Calculations on TiBa$_{2}$OF$_{6}$ [Cc] (gap: own, wavelength: 589, thickness: 500) with r2SCAN with independent particles and HSE06's gap, at 589 nm yield a real part of the refractive index at 589 nm (provided the direct gap exceeds the photon energy) of 1.65 and a birefringence Δn at 589 nm for a photon energy below the direct gap of 0.147.
With r2SCAN+U with independent particles and HSE06's gap, at 589 nm, we obtain for pyrophanite (MnTiO3) [R-3] (gap: HSE06, wavelength: 589, thickness: 500) a real part of the refractive index at 589 nm (provided the direct gap exceeds the photon energy) of 2.35 and a birefringence Δn at 589 nm for a photon energy below the direct gap of 0.125.
Calculations on CrTbGeO$_{5}$ [Pbam] (gap: own, wavelength: 589, thickness: 500) with r2SCAN+U with independent particles and r2SCAN+U's gap, at 589 nm (remark: 4f levels left out) yield a real part of the refractive index at 589 nm (provided the direct gap exceeds the photon energy) of 2.144 and a birefringence Δn at 589 nm for a photon energy below the direct gap of 0.082.
Calculations on Al$_{12}$CdO$_{19}$ [P6$_{3}$/mmc] (gap: HSE06, wavelength: 589, thickness: 500) with r2SCAN+rVV10 with independent particles and HSE06's gap, at 589 nm yield a real part of the refractive index at 589 nm (provided the direct gap exceeds the photon energy) of 1.77 and a birefringence Δn at 589 nm for a photon energy below the direct gap of 0.006.
With r2SCAN with independent particles and HSE06's gap, at 589 nm, we obtain for Sc2Ti2O7 [C2/m] (gap: HSE06, wavelength: 589, thickness: 500) a real part of the refractive index at 589 nm (provided the direct gap exceeds the photon energy) of 2.03 and a birefringence Δn at 589 nm for a photon energy below the direct gap of 0.073.
Calculations on orthorhombic ScLaO$_{3}$ (gap: HSE06, wavelength: 589, thickness: 500) with r2SCAN with independent particles and HSE06's gap, at 589 nm yield a real part of the refractive index at 589 nm (provided the direct gap exceeds the photon energy) of 2.077 and a birefringence Δn at 589 nm for a photon energy below the direct gap of 0.037.
With r2SCAN with independent particles and HSE06's gap, at 589 nm, we obtain for Mo$_{3}$In$_{2}$O$_{12}$ [Pbcn] (gap: HSE06, wavelength: 589, thickness: 500) a real part of the refractive index at 589 nm (provided the direct gap exceeds the photon energy) of 1.83 and a birefringence Δn at 589 nm for a photon energy below the direct gap of 0.007.
With r2SCAN with independent particles and r2SCANh's gap, at 589 nm, we obtain for Na3Bi2(BO3)3 [P21/c] (gap: own, wavelength: 589, thickness: 500) a real part of the refractive index at 589 nm (provided the direct gap exceeds the photon energy) of 1.89 and a birefringence Δn at 589 nm for a photon energy below the direct gap of 0.149.
With r2SCAN with independent particles and G0W0's gap, at 589 nm, we obtain for zinc-blende ZnTe (gap: G0W0, wavelength: 589, thickness: 100) a real part of the refractive index at 589 nm (provided the direct gap exceeds the photon energy) of 2.87 and a birefringence Δn at 589 nm for a photon energy below the direct gap of 0.000.
With r2SCAN with independent particles and HSE06's gap, at 589 nm, we obtain for chalcopyrite SnMgP$_{2}$ (gap: HSE06, wavelength: 589, thickness: 500) a real part of the refractive index at 589 nm (provided the direct gap exceeds the photon energy) of 3.18 and a birefringence Δn at 589 nm for a photon energy below the direct gap of 0.075.
With r2SCAN with independent particles and HSE06's gap, at 589 nm, we obtain for CaGeO$_{3}$ wollastonite (gap: HSE06, wavelength: 589, thickness: 500) a real part of the refractive index at 589 nm (provided the direct gap exceeds the photon energy) of 1.71 and a birefringence Δn at 589 nm for a photon energy below the direct gap of 0.046.
With r2SCAN with independent particles and G0W0's gap, at 589 nm, we obtain for ordered MgTe$_{0.8}$S$_{0.2}$ [I$\bar{4}$m2] (gap: G0W0, wavelength: 589, thickness: 500) a real part of the refractive index at 589 nm (provided the direct gap exceeds the photon energy) of 2.20 and a birefringence Δn at 589 nm for a photon energy below the direct gap of 0.024.
With r2SCAN+U with independent particles and r2SCAN+U's gap, at 589 nm, we obtain for monoclinic Ni$_{3}$As$_{2}$O$_{8}$ (gap: own, wavelength: 589, thickness: 50) a real part of the refractive index at 589 nm (provided the direct gap exceeds the photon energy) of 2.05 and a birefringence Δn at 589 nm for a photon energy below the direct gap of 0.064.
With r2SCAN with independent particles and r2SCAN's gap, at 589 nm, we obtain for BiCd$_{2}$O$_{6}$As [Cmc2$_{1}$] (gap: own, wavelength: 589, thickness: 500) a real part of the refractive index at 589 nm (provided the direct gap exceeds the photon energy) of 2.17 and a birefringence Δn at 589 nm for a photon energy below the direct gap of 0.102.